First-principles data

## the reaction CHCCH* → CHCC* + H* on Co/Si-terminated CoSi2(110)
rev-vdW-DF2 results
remark: this method missed its lab check
activation barrier relative to the adsorbed reactant: 0.76 eV

## loss of one F atom from adsorbed SiHF3 to the surface, forming SiHF2* and F*, on Si-terminated MoSi2(112) in the tetragonal phase
r²SCAN+rVV10//rev-vdW-DF2 results
remark: the same calculation in rev-vdW-DF2 missed its lab check
activation barrier relative to the adsorbed reactant: 0.83 eV
apparent activation barrier, referenced to the gas-phase reactant: 0.56 eV

## reaction cyclo[CH(SiH2)CHCHCHCH]* → (Cp)* + SiH2* on Ni/Si-terminated NiSi(111)
optB88-vdW//rev-vdW-DF2 results
remark: the same calculation in rev-vdW-DF2 missed its lab check; further bonds break past the saddle
activation barrier relative to the adsorbed reactant: 0.34 eV

## elementary step AlHCl2* → AlHCl* + Cl* at the Al/Sc-terminated (111) surface of Al3Sc
rev-vdW-DF2 results
remark: this method missed its lab check
activation barrier relative to the adsorbed reactant: 0.05 eV
apparent activation barrier, referenced to the gas-phase reactant: -1.65 eV

## elementary step AlHF2* → AlHF* + F* at the Al/Ir-terminated (110) surface of IrAl
r²SCAN+rVV10//rev-vdW-DF2 results
remark: the same calculation in rev-vdW-DF2 missed its lab check; a bond is so stretched that an adsorbate may be little more than its pieces; the saddle has no imaginary mode on a rigid slab
activation barrier relative to the adsorbed reactant: 1.14 eV

## SiF2N(CH3)2* → SiFN(CH3)2* + F* step on the Si-terminated RhSi(011) slab (MnP prototype, axes b < a < c)
r²SCAN+rVV10//rev-vdW-DF2 results
remark: the same calculation in rev-vdW-DF2 missed its lab check
activation barrier relative to the adsorbed reactant: 0.76 eV

## SiN_ads → N_ads + Si_ads on the (111) surface of rhodium
r²SCAN+rVV10//rev-vdW-DF2 results
remark: the same calculation in rev-vdW-DF2 missed its lab check; the slab's lower magnetic state isn't used
activation barrier relative to the adsorbed reactant: 0.33 eV

## the reaction Ti(CH3)Cl2* → TiCl2* + CH3* on Al-terminated Al3Ti(110)
rev-vdW-DF2 results
remark: this method missed its lab check
activation barrier relative to the adsorbed reactant: 0.53 eV

## surface reaction cyclo[C(CH)CCCCHCH](ads) → cyclo[C(C)CCCCHCH](ads) + H(ads) on Ru(10-15)
r²SCAN+rVV10//rev-vdW-DF2 results
remark: the same calculation in rev-vdW-DF2 missed its lab check
activation barrier relative to the adsorbed reactant: 0.75 eV

## the reaction SiF* → F* + Si* on Si-terminated PtSi(011) (axes b < a < c)
rev-vdW-DF2 results
remark: this method missed its lab check
activation barrier relative to the adsorbed reactant: 0.78 eV

## dissociation of Si2H6* into SiH3SiH2* and H* on the Si-terminated C54 TiSi2(111) surface precovered with 10.3 Cl atoms/nm², periodic surface cell of 1.36 square nanometres
optB88-vdW//rev-vdW-DF2 results
remark: the same calculation in rev-vdW-DF2 missed its lab check on clean surfaces' barriers; the surface itself rearranges; the layer rearranges into a lower form than its reference; an adsorbed state may be short-lived; it may split as it lands; the layer has a lower arrangement that the search missed; the barrier may be too high, as the path starts above the reactants' lowest state; counts from the reactant's rearranged layer; the top may be too high, as its layer is in a higher form than the reactant's; may include a further rebuilding of the surface
activation barrier relative to the adsorbed reactant: 1.65 eV

## CH3NCH* → CH3N* + CH* on Al/Ni-terminated NiAl(110)
rev-vdW-DF2 results
remark: this method missed its lab check
activation barrier relative to the adsorbed reactant: 1.03 eV

## decomposition of surface-bound MoO2I to surface-bound MoOI and oxygen adatom on Mo(321)
RPBE//rev-vdW-DF2 results
remark: the top lies below the separated reactants or products
activation barrier relative to the adsorbed reactant: -0.10 eV

## AlClI3(ads) → AlI3(ads) + Cl(ads) on Al-terminated γ-TiAl(110)
optB88-vdW//rev-vdW-DF2 results
remark: the same calculation in rev-vdW-DF2 missed its lab check; a bond is so stretched that an adsorbate may be little more than its pieces; the saddle has no imaginary mode on a rigid slab; a reactant or product has no intact minimum; further bonds break past the saddle
activation barrier relative to the adsorbed reactant: 0.02 eV

## the reaction MoOBr2* → MoBr2* + O* on Si-terminated Mo5Si3(110)
optB88-vdW//rev-vdW-DF2 results
remark: the same calculation in rev-vdW-DF2 missed its lab check; the saddle has no imaginary mode on a rigid slab; the barrier may be too low, as DFT didn't follow the whole path
activation barrier relative to the adsorbed reactant: 0.13 eV

## decomposition of surface-bound CH2C(C)NH2 to surface-bound CHC(C)NH2 and hydrogen adatom on Co(0001)
RPBE//rev-vdW-DF2 results
activation barrier relative to the adsorbed reactant: 0.58 eV